Simulation summary

Q: What does DFT (PBEsol) give for CuPt-ordered InP0.5As0.5 (space group R3m, rhombohedral) (-1% biaxial strain in the (0001) plane)?
A: The volume per atom is 26 Å3/atom.

Task: estimate the DFT (PBE) result for ordered W0.5Mo0.5N (space group P-3m1, trigonal) (+1.6% biaxial strain in the (0001) plane).
Answer: volume per atom 10 Å3/atom

Task: estimate the DFT (LDA) result for RbCuTiN2 (space group P-4m2, tetragonal).
Answer: directional harmonic mean hole mass ⟨1/mh*⟩⁻¹ 1.381 m_0

Q: What does DFT (LDA) give for a sheet of In3GaSe3S (-1.2% biaxial strain in its plane) (remark: doubtful)?
A: The E_vac − E_VBM is 6.1 eV.

Q: What does hybrid DFT (HSE06) give for ordered ZnSe0.5Te0.5 (space group Pmn2_1, orthorhombic) (remark: doubtful: it includes the strain energy of another functional's geometry)?
A: The total energy with respect to the P3m1-ordered phase is -6.778 meV atom⁻¹.

Task: estimate the hybrid DFT (HSE06) result for ordered Sn0.5Ge0.5O2 (space group P-42_1m, tetragonal).
Answer: calculated band gap Eg 2.5 eV

Task: estimate the DFT (PBE) result for Li3AuF4 (space group I4/mmm, tetragonal) (remark: without LO-TO splitting).
Answer: highest optical phonon frequency at Γ 533 cm^-1

Q: What does HSE06@PBE give for Cs4BiNbI12 (space group R-3m, rhombohedral)?
A: The calculated Eg (direct) is 1.396 eV.

Task: estimate the DFT (PBEsol) result for ZrGeO4 (space group R-3m) (+2.4% shear strain between [1-100] and [0001]) (remark: doubtful).
Answer: directional harmonic mean hole mass ⟨1/mh*⟩⁻¹ 2.465 m_0

Q: What does DFT (PBE) give for Mg2HgO3 (space group Immm, orthorhombic)?
A: The formation energy is -1.7 eV per atom.

Q: What does PW91 give for Ru6Ir (space group P-3m1, trigonal) (at 3 GPa)?
A: The density of states within about 0.4 eV of the Fermi energy is 0.879 states/eV per atom.

Q: What does DFT (r2SCAN) give for LuCoMnO4 (space group R3m, rhombohedral)?
A: The largest atomic spin magnetic moment is 3.773 Bohr magnetons.

Q: What does DFT (PBE) give for BeGeAs2 (space group R3m, rhombohedral)?
A: The density of states at the Fermi energy is 0.043 states/eV per atom.

Task: estimate the DFT (LDA) result for ordered NiGe0.25Si0.75 (space group R3, rhombohedral) (-2.25% biaxial strain in the (10-10) plane).
Answer: density of states within about 0.2 eV of the Fermi energy 0.359 states/eV per atom

Q: What does DFT (PBEsol) give for ordered SnS0.25Se0.25Te1.5 (space group P3m1, trigonal) (on the lattice of Mo4SSeTe6)?
A: The density of states within about 0.4 eV of the Fermi energy is 0.596 states/eV per atom.

Task: estimate the rigid-ion Morse (force field) result for ordered Si0.75Ge0.25O2 (space group C2, monoclinic) (+1.12% shear strain between [010] and [001]).
Answer: E_strained − E_unstrained 0.342 meV atom⁻¹ and stress in shear 0.676 GPa

Q: What does DFT (r2SCAN) give for ordered Na0.5Li0.5SbSe2 (space group Pmm2, orthorhombic) (-1% uniaxial strain along [001]) (remark: doubtful)?
A: The average electron effective mass is 0.06 m_0.

Task: estimate the DFT (PBEsol) result for ordered AlSb0.75P0.25 (space group P-43m, cubic).
Answer: volume per atom 27 Å3/atom

Task: estimate the DFT (LDA) result for Nb2CN (space group Imm2) (+1.5% biaxial strain in the (010) plane).
Answer: density of states within about 0.2 eV of the Fermi energy 0.535 states/eV per atom and average band velocity magnitude at EF 3.323 10⁵ m/s

Q: What does LAK give for monoclinic aluminum niobate (space group C2/m, monoclinic) (+2.4% uniaxial strain along [100])?
A: The E_strained − E_unstrained is 4.395 meV atom⁻¹ and the σ_uniaxial (tensile > 0) is 5.064 GPa.

Q: What does DFT (PBEsol) give for HfTeF2 (space group P4/mmm) (-1% biaxial strain in the (001) plane)?
A: The lattice parameter c is 5.478 Å, the density is 6.318 g/cc, the average nearest-neighbour interatomic distance is 2.208 Å, the d_min(Hf–first shell) is 2.032 Å, the maximum first-shell Hf–neighbour separation r_max is 2.032 Å and the ε⊥ (normal to the (001) plane) is 0.105 %.

Task: estimate the DFT (PBEsol) result for Ti2TaVSi4 (space group Pmmm, orthorhombic) (+1.2% uniaxial strain along [100]).
Answer: maximum first-shell Ta–neighbour separation r_max 2.869 Å and mean ε_trans -0.426 %

Task: estimate the DFT (PBE) result for AuHgPb8 (space group C222, orthorhombic).
Answer: volume per atom 31 Å3/atom

Q: What does PBE+D3(BJ) give for VReSe4 (space group P-6m2) (on the lattice of MoReSe4)?
A: The average nearest-neighbour interatomic distance is 2.499 Å and the average of the 6 shortest interatomic distances from the V site is 2.472 Å.